DFT results

CaLaMnSbO6 (Pc)
functional: r2SCAN
frequency ω of the phonon with the highest infrared intensity: 368 cm⁻¹
maximum IR mode intensity: 1045 km/mol per formula unit
volume-normalized sum of all IR mode intensities: 59.96 km/mol per Å³
strength of the most intense infrared absorption line normalised to the summed strength of all lines: 14 %
highest Γ-point phonon frequency without LO–TO splitting: 637 cm⁻¹

CuV2(PO4)3 (C2)
functional: r2SCAN+U
remark: with a line 96% as strong at 936 cm⁻¹
frequency ω of the phonon with the highest infrared intensity: 974 cm⁻¹

CuNiGeO4 (Imma)
functional: r2SCAN+U
frequency ω of the phonon with the highest infrared intensity: 408 cm⁻¹
maximum IR mode intensity: 1341 km/mol per formula unit
volume-normalized sum of all IR mode intensities: 57.99 km/mol per Å³
strength of the most intense infrared absorption line normalised to the summed strength of all lines: 32 %
highest Γ-point phonon frequency without LO–TO splitting: 712 cm⁻¹

Sb4S3 (Pnma)
functional: r2SCAN+D4
remark: with a line 95% as strong at 334 cm⁻¹
frequency ω of the phonon with the highest infrared intensity: 283 cm⁻¹

Ni2Mn3O8 (Pmn2_1)
functional: r2SCAN+U
remark: with a line 95% as strong at 476 cm⁻¹
frequency ω of the phonon with the highest infrared intensity: 523 cm⁻¹

NiTeO3 (Pnma)
functional: r2SCAN+U
frequency ω of the phonon with the highest infrared intensity: 599 cm⁻¹
maximum IR mode intensity: 660 km/mol per formula unit
volume-normalized sum of all IR mode intensities: 63.96 km/mol per Å³
strength of the most intense infrared absorption line normalised to the summed strength of all lines: 18 %
highest Γ-point phonon frequency without LO–TO splitting: 696 cm⁻¹

Mn2CrI4Br2 (C2/m)
functional: r2SCAN
frequency ω of the phonon with the highest infrared intensity: 129 cm⁻¹
maximum IR mode intensity: 370 km/mol per formula unit
volume-normalized sum of all IR mode intensities: 3.40 km/mol per Å³
strength of the most intense infrared absorption line normalised to the summed strength of all lines: 36 %
highest Γ-point phonon frequency without LO–TO splitting: 222 cm⁻¹

Tl2Cu3(SeO3)6 (P-1)
functional: r2SCAN+U
remark: with a line 96% as strong at 721 cm⁻¹
frequency ω of the phonon with the highest infrared intensity: 639 cm⁻¹

Cu2VO3(AsO4) (Cm)
functional: r2SCAN+U
remark: with a line 92% as strong at 908 cm⁻¹
frequency ω of the phonon with the highest infrared intensity: 771 cm⁻¹

NaNiB3O7 (Cmme)
functional: r2SCAN+U
remark: with a line 98% as strong at 1187 cm⁻¹
frequency ω of the phonon with the highest infrared intensity: 964 cm⁻¹

Sr2MnTeO6 (P21/c)
functional: r2SCAN
remark: with a line 95% as strong at 614 cm⁻¹
frequency ω of the phonon with the highest infrared intensity: 375 cm⁻¹

VSBr (I-4m2)
functional: r2SCAN
remark: with a line 99% as strong at 229 cm⁻¹
frequency ω of the phonon with the highest infrared intensity: 163 cm⁻¹